DFT results

ZrSiSe in P4/nmm, (100) surface, 12.6 Å film
functional: LDA
remark: doubtful: it includes the strain energy of another functional's geometry
surface energy σ: 1.9 J/m2

LaIrSi3(100) surface in I4mm, d_slab = 6.4 Å
functional: PBE
surface energy σ: 1.2 J/m2

alpha-cristobalite SiO2(100) surface, d_slab = 5.1 Å
functional: PBE
surface energy σ: 0.6 J/m2
measured: SiO2 (phase not stated): mean surface energy 0.287 J/m²

roquesite (CuInS2), (110) surface, d_slab = 5.8 Å
functional: PBEsol
surface energy σ: 0.5 J/m2

In3PAsSb(010) surface in Cm, d_slab = 8.9 Å
functional: PBE
surface energy σ: 0.4 J/m2

ordered Sr0.5Ca0.5H2(100) surface in Pmn21, d_slab = 3.7 Å
functional: PET-OMat-S+D3(BJ) (machine-learned potential)
surface energy σ: 0.7 J/m2

rutile SnO2 in P42/mnm, (001) surface, 4.8 Å film
functional: revTPSS
remark: doubtful: it includes the strain energy of another functional's geometry
surface energy σ: 2.2 J/m2

NiCu6(100) surface in C2/m, d_slab = 4.2 Å
functional: PET-OMat-S (machine-learned potential)
surface energy σ: 1.6 J/m2

ordered AlP0.5As0.5(11-20) surface in R3m, d_slab = 7.9 Å
functional: r2SCAN
remark: doubtful: it includes the strain energy of another functional's geometry
surface energy σ: 0.9 J/m2

HfTiSi2 in Pmc21, (010) surface, 10.2 Å film
functional: PET-OMat-S (machine-learned potential)
surface energy σ: 2.2 J/m2

ilmenite-type MgSnO3 in R-3, (0001) surface, 18.8 Å film
functional: rigid-ion Morse (force field)
surface energy σ: 1.0 J/m2

zincblende InBi(110) surface, d_slab = 14.5 Å
functional: PBE
surface energy σ: 0.3 J/m2

B1 HfN(001) surface, d_slab = 4.5 Å
functional: PBEsol
remark: doubtful: it includes the strain energy of another functional's geometry
surface energy σ: 1.8 J/m2

TiMoN2(10-10) surface in P-3m1, d_slab = 4.9 Å
functional: PBE
remark: doubtful: it includes the strain energy of another functional's geometry
surface energy σ: 2.0 J/m2

cubic SnTe(001) surface, d_slab = 6.3 Å
functional: PET-OMat-S (machine-learned potential)
surface energy σ: 0.1 J/m2

Mg2Sn2As3(11-20) surface in R3m, d_slab = 10.1 Å
functional: PBEsol
remark: doubtful: it includes the strain energy of another functional's geometry
surface energy σ: 0.5 J/m2

L10 NiZn in P4/mmm, (110) surface, 9.6 Å film
functional: r2SCAN
remark: doubtful: it includes the strain energy of another functional's geometry
surface energy σ: 1.9 J/m2

ScNb2VB4(010) surface in Amm2, d_slab = 5.0 Å
functional: r2SCAN
surface energy σ: 3.3 J/m2

CoNiGe2(010) surface in Pmn21, d_slab = 5.3 Å
functional: LDA
remark: doubtful: it includes the strain energy of another functional's geometry
surface energy σ: 2.6 J/m2

Pt(001) surface, d_slab = 15.6 Å
functional: EAM (force field)
surface energy σ: 1.7 J/m2
measured: Pt (Fm-3m): mean surface energy 2.28 J/m² (solid at melting point)

ordered NiGe0.5Si0.5(010) surface in Pmc21, d_slab = 17.2 Å
functional: LDA
remark: doubtful: it includes the strain energy of another functional's geometry
surface energy σ: 2.4 J/m2

MgO(001) surface, d_slab = 12.5 Å
functional: rigid-ion Morse (force field)
surface energy σ: 1.1 J/m2
measured: surface energy 1.2 J/m² ((001) face, extrapolated to 0 K, cleavage or contact angle)

zincblende AlP(110) surface in F-43m, d_slab = 11.7 Å
functional: LDA
remark: doubtful: it includes the strain energy of another functional's geometry
surface energy σ: 1.1 J/m2

Ba2LaNbO6(010) surface in C2/m, d_slab = 6.1 Å
functional: MACE-MPA-0 (machine-learned potential)
surface energy σ: 0.9 J/m2